Computed values

When Cs₂SnGeBr₆ in Fm3̄m, no. 225 is calculated with r²SCAN+rVV10, the minimum Ge–Br interatomic distance is 2.75 Å, the minimum Sn–Br interatomic distance is 2.88 Å and the minimum Cs–Br interatomic distance is 3.98 Å. We ran r2SCAN on intermetallic Mg₁₄CuAl in P6̄m2, no. 187 and found that its minimum Mg–Cu interatomic distance is 3.01 Å, its shortest Mg–Mg bond length is 3.03 Å and its minimum Mg–Al interatomic distance is 3.10 Å. We ran r²SCAN+rVV10 on C₇H₁₁Cl₃O in P1̄, no. 2 and found that its minimum C–H interatomic distance is 1.09 Å, its minimum C–O interatomic distance is 1.22 Å and its minimum C–Cl interatomic distance is 1.77 Å. We ran r2SCAN on cesium copper plutonium oxide (Cs₂CuPu₃O₁₂) in C2/m, no. 12 and found that its minimum Pu–O interatomic distance is 1.81 Å, its minimum Cu–O interatomic distance is 1.93 Å and its minimum Cs–O interatomic distance is 3.12 Å. We ran r2SCAN on intermetallic V₈Fe in I4/mmm, no. 139 and found that its minimum V–Fe interatomic distance is 2.53 Å and its shortest V–V bond length is 2.56 Å. We ran r2SCAN on zirconium cobalt ruthenium boride (ZrCo₂RuB) in P4/mmm, no. 123 and found that its minimum Co–B interatomic distance is 1.95 Å, its minimum Ru–B interatomic distance is 2.03 Å and its minimum Zr–Ru interatomic distance is 2.76 Å. We ran r2SCAN on sillenite-type Bi₁₂GaO₂₀ and found that its minimum Ga–O interatomic distance is 1.87 Å and its minimum Bi–O interatomic distance is 2.07 Å. We ran r2SCAN on intermetallic YNbAl₄ in F4̄3m, no. 216 and found that its shortest Al–Al bond length is 2.65 Å, its minimum Nb–Al interatomic distance is 3.12 Å and its minimum Y–Al interatomic distance is 3.13 Å. When intermetallic Ti₃NbNi₁₂ in P4/mmm, no. 123 is calculated with r2SCAN, the minimum Ti–Ni interatomic distance is 2.51 Å, the shortest Ni–Ni bond length is 2.53 Å and the minimum Nb–Ni interatomic distance is 2.54 Å. We ran r²SCAN+rVV10 on C9H7BrN2O in P21/c and found that its minimum C–H interatomic distance is 1.08 Å, its minimum C–N interatomic distance is 1.15 Å, its minimum C–O interatomic distance is 1.23 Å, its shortest C–C bond length is 1.39 Å and its minimum C–Br interatomic distance is 1.90 Å. When yttrium scandium sulfide (Y₄ScS₅) in I4/mmm, no. 139 is calculated with r2SCAN, the minimum Sc–S interatomic distance is 2.64 Å and the minimum Y–S interatomic distance is 2.70 Å. We ran r2SCAN on KY(SeO₄)₂ in C2/m, no. 12 and found that its minimum Se–O interatomic distance is 1.61 Å, its minimum Y–O interatomic distance is 2.22 Å and its minimum K–O interatomic distance is 2.85 Å.